AgCs3K2Sb2 (R-3m), -3.6% biaxial strain in the (10-10) plane, other dimensions held by DFT (r2SCAN) => calculated smallest direct gap 1.688 eV
C4H10F4PbS2 (P21/c) by SCAN0 => calculated band gap 4.74 eV
GaNi2O6P (R3) by MACE-MPA-0 (machine-learned potential) => shear modulus (Hill average) 85.92 GPa, Young's modulus (Hill average) 225.4 GPa, elastic constant C11 393.0 GPa, elastic constant C12 174.3 GPa, elastic constant C13 101.7 GPa, elastic constant C33 292.6 GPa
Ag3As2O8Sc (C2/m) by DFT (PBEsol) (remark: doubtful) => hole mass (harmonic mean over directions) 2.972 m_e
AsCHf2 (P63/mmc), -1% biaxial strain in the (0001) plane by DFT (PBEsol) => density of states within about 0.2 eV of the Fermi level 0.596 states/eV per atom, energy relative to the unstrained cell 2.993 meV/atom, mean in-plane stress, positive in tension -2.565 GPa
Ag2As2AuK3 (C2/m) by DFT (PBEsol) => mean electron effective mass 0.22 electron masses
Ag2In3Zn3 (R32) by PET-OMat-S (machine-learned potential) => volume 20.3 Å³ per atom
α-PtTi by r²SCAN+rVV10 => density of states within about 0.2 eV of the Fermi level 0.869 states/eV per atom, mean Fermi velocity 3.607 10⁵ m/s